First-principles data

With PBEsol, we obtain for Ta5HfC6 (space group P-3m1) (uniaxially strained by +2.4% along [0001]) an atomic volume of 11 Å³ per atom.
Calculations on AlN (strained +3.38% in shear between [1-100] and [0001]) with HSE06@PBE yield a theoretical direct gap Eg,dir of 5.487 eV. In the lab, unstrained AlN (P63mc) shows a band gap of 6.1 eV (direct).